First-principles data

(100)-oriented intermetallic TiPd<sub>2</sub>Ag surface [Pmmn], film thickness 9.2 Å; DFT-PBE; vacuum work function: 4.60 eV
ordered Si<sub>0.5</sub>Ge<sub>0.5</sub> [Imm2]; DFT-PBEsol; lattice parameter a: 3.929 Å; b lattice parameter: 3.934 Å; c lattice constant: 16.64 Å; crystallographic density D<sub>x</sub>: 3.900 g/cm3; average nearest-neighbor distance: 2.392 Å; closest contact distance among atoms other than hydrogen: 2.369 Å
HfSSe [P3m1], 2D slab, 5 monolayers; vdW-DF-cx (remark: doubtful); CBM depth below vacuum: 4.98 eV
K3P [P63/mmc], (0001) surface, 9.7 Å film; DFT (LDA); valence band maximum below the vacuum level: 2.29 eV
(110)-oriented B3 AlSb surface, film thickness 19.8 Å; DFT-PBEsol; valence band maximum below the vacuum level: 4.86 eV; vs experiment: ionisation energy = 5.22 eV (single crystal, (110) face, 2e+17 carriers per cm³, 300 K, p-type, photoemission threshold)
ordered Pt<sub>2</sub>Ge<sub>0.5</sub>Si<sub>0.5</sub> [Cmmm], Sb-on-Ge substitution (SbGe), sublattice concentration 1/4; DFT (r2SCAN); electronic density of states near the Fermi level (within about 0.4 eV): 0.247 states/eV per atom
(001)-oriented In surface [I4/mmm], film thickness 4.6 Å; DFT-PBE; average nearest-neighbor distance: 3.283 Å; slab thickness between the outermost nuclei: 2.196 Å; shortest nearest-neighbor distance: 3.283 Å
(100)-oriented Hf<sub>2</sub>CSi surface [Pmn2<sub>1</sub>], film thickness 4.8 Å; PET-OMat-S (machine-learned potential); surface energy γ: 2.15 J m-2
ordered Mg<sub>0.75</sub>Zn<sub>0.25</sub>S<sub>0.75</sub>Te<sub>0.25</sub> [Amm2]; MACE-MPA-0 (machine-learned potential); average volume per atom: 24.9 Å^3/atom
ZrTiTe4, sheet; DFT-PBEsol; vacuum work function: 4.94 eV
NbSi2C3 [I-4m2]; DFT-PBE; electronic density of states near the Fermi level (within about 0.4 eV): 0.380 states/eV per atom
(001)-oriented NbPS surface [Immm], film thickness 12.0 Å; DFT (r2SCAN) (remark: doubtful: it includes the strain energy of another functional's geometry); surface energy γ: 1.34 J m-2
(110)-oriented bcc Nb surface, film thickness 18.7 Å; DFT-PBE; vacuum work function: 4.50 eV; vs experiment: work function = 4.33 eV ((110) face, photoelectric)
(11-20)-oriented ordered GaAs<sub>0.8</sub>Sb<sub>0.2</sub> surface [R3m], film thickness 6.2 Å; DFT-PBE; CBM depth below vacuum: 4.62 eV
cesium lithium chromium oxide CsLiCrO<sub>4</sub> [F-43m], (110) facet, film thickness 14.5 Å; PBE0 (remark: doubtful); valence band maximum below the vacuum level: 7.77 eV
intermetallic W<sub>5</sub>Mo [Cmmm]; r2SCAN+SOC; calculated E<sub>g</sub>: 0.00 eV